AgLi2Sn2(001) surface [I4_1/amd], 14.9 Å thin film
functional: DFT-PBEsol
mean distance to the nearest neighbour: 2.720 Å
distance between the film's outermost nuclei: 13.05 Å
shortest distance between two atoms: 2.670 Å

CdHgSTe(11-20) surface [P3m1], 4.4 Å thin film
functional: DFT-PBEsol
mean distance to the nearest neighbour: 2.524 Å
distance between the film's outermost nuclei: 3.087 Å
shortest distance between two atoms: 2.447 Å

HfO6Sr2Zr(100) surface [I4/m], 11.5 Å thin film
functional: DFT-PBEsol
mean distance to the nearest neighbour: 2.113 Å
distance between the film's outermost nuclei: 10.52 Å
shortest distance between two atoms: 1.926 Å

hexagonal Na3P(0001) surface [P6_3/mmc], 8.8 Å thin film
functional: DFT-PBE
mean distance to the nearest neighbour: 2.908 Å
distance between the film's outermost nuclei: 7.242 Å
shortest distance between two atoms: 2.870 Å

AuInTe2(11-20) surface [P3m1], 6.8 Å thin film
functional: DFT-PBEsol
mean distance to the nearest neighbour: 2.736 Å
distance between the film's outermost nuclei: 5.189 Å
shortest distance between two atoms: 2.665 Å

S2Se3Zn5(100) surface [I-4m2], 8.0 Å thin film
functional: DFT-PBE
mean distance to the nearest neighbour: 2.359 Å
distance between the film's outermost nuclei: 6.548 Å
shortest distance between two atoms: 2.299 Å

Heusler TiFe2Sn [Fm-3m], (110) surface, 4.2 Å film
functional: DFT-PBEsol
remark: doubtful
mean distance to the nearest neighbour: 2.320 Å
distance between the film's outermost nuclei: 2.831 Å
shortest distance between two atoms: 2.229 Å

D022 NbAl3 [I4/mmm], (100) surface, 7.6 Å film
functional: DFT-PBEsol
mean distance to the nearest neighbour: 2.687 Å
distance between the film's outermost nuclei: 5.771 Å
shortest distance between two atoms: 2.655 Å